Simulation summary

| crystal | symmetry | system | method | result |
|---|---|---|---|---|
| RbSbF6 | R-3 | (11-20) surface, 3.9 Å film | DFT (PBEsol) | surface energy σ 0.08 J/m² |
| chalcopyrite Ga0.5Al0.5P(110) slab | - | 9.6 Å film | DFT (PBEsol) | E_vac − E_VBM 5.54 eV |
| NNaO2(100) slab | Imm2, no. 44 | 3.5 Å film | r2SCAN meta-GGA | E_vac − E_VBM 6.07 eV |
| ordered Sn0.2Si0.1Ge0.7 | Cm, no. 8 | neutral vacant tin site (Va_Sn) (next to 3 Ge and 1 Si), 30-atom cell, from the pure elements | DFT (PBEsol) | energy of formation 2.43 eV |